AM05 run on monoclinic Ti4Ge2SnPb (P2/m) finished: electronic density of states near the Fermi level (within about 0.4 eV) = 0.691 states/eV per atom